When ScBS₃ [R-3c] is calculated with DFT-PBEsol, the harmonic average of the effective mass of holes over crystal directions is 0.528 m_e, the arithmetic mean of the Voigt and Reuss shear moduli is 33.05 GPa, the Young's modulus (Voigt–Reuss–Hill average) is 86.89 GPa, the C11 is 145.6 GPa and the C12 is 68.75 GPa.

We ran DFT-PBEsol on SnSrSe₂ [Cm] (remark: doubtful: the gap is so narrow that the bands may be inverted) and found that its harmonic average of the effective mass of holes over crystal directions is 0.125 m_e.

We ran rVV10 on BiSb₃S₂Te₄ [R3m] and found that its harmonic average of the effective mass of holes over crystal directions is 0.235 m_e.

When In6Al2P5As3 [Cm] is calculated with vdW-DF3-opt2, the harmonic average of the effective mass of holes over crystal directions is 0.115 m_e.

When NaCsGe₂F₆ [Pm] is calculated with DFT-PBEsol (remark: doubtful), the harmonic average of the effective mass of holes over crystal directions is 1.973 m_e.

We ran DFT-r2SCAN on PtAgNaH₆ [P312] and found that its harmonic average of the effective mass of holes over crystal directions is 0.598 m_e.

We ran DFT-PBEsol on Al₂In₂SbAs₃ [P-4m2] (remark: doubtful: the gap is so narrow that the bands may be inverted) and found that its harmonic average of the effective mass of holes over crystal directions is 0.075 m_e.

When CdLiKS₂ [I-4m2] is calculated with DFT-PBEsol, the harmonic average of the effective mass of holes over crystal directions is 0.668 m_e, the arithmetic mean of the Voigt and Reuss shear moduli is 10.55 GPa, the Young's modulus (Voigt–Reuss–Hill average) is 28.04 GPa, the C11 is 67.28 GPa and the C12 is 9.24 GPa.

When LaGe₂NbO₈ [I-4m2] is calculated with DFT (LDA) (remark: doubtful), the harmonic average of the effective mass of holes over crystal directions is 0.824 m_e.

We ran DFT-PBEsol on IrNbSi [F-43m] (remark: doubtful) and found that its harmonic average of the effective mass of holes over crystal directions is 0.377 m_e.

We ran DFT-PBEsol on SrPbSeO6 [P312] and found that its harmonic average of the effective mass of holes over crystal directions is 4.423 m_e, its arithmetic mean of the Voigt and Reuss shear moduli is 39.76 GPa, its Young's modulus (Voigt–Reuss–Hill average) is 104.1 GPa, its C11 is 195.1 GPa and its C12 is 107.0 GPa.

When Zn₂Pb₃SeTe₄ [R3m] is calculated with optB88-vdW, the harmonic average of the effective mass of holes over crystal directions is 0.416 m_e.

We ran BLYP+U on ZnK₂GeO₄ [I-4] (remark: doubtful) and found that its harmonic average of the effective mass of holes over crystal directions is 5.026 m_e.

When CsAsN₂ [Fd-3m] is calculated with LAK (remark: doubtful), the harmonic average of the effective mass of holes over crystal directions is 1.036 m_e.

We ran DFT-r2SCAN on Ge₂Sn₄Se₅Te [P3m1] (remark: doubtful) and found that its harmonic average of the effective mass of holes over crystal directions is 0.180 m_e.

When YLaLiNaTe₄ [P2/m] is calculated with DFT-PBEsol, the harmonic average of the effective mass of holes over crystal directions is 0.569 m_e, the arithmetic mean of the Voigt and Reuss shear moduli is 18.56 GPa, the Young's modulus (Voigt–Reuss–Hill average) is 46.72 GPa, the highest Gamma-point phonon wavenumber of the calculated cell is 202.9 cm⁻¹, the excess enthalpy over a mechanical mixture of P2/m Li₂LaYTe₄ and P2/m Na₂LaYTe₄ is -0.660 meV atom⁻¹ and the ν_VRH is 0.259.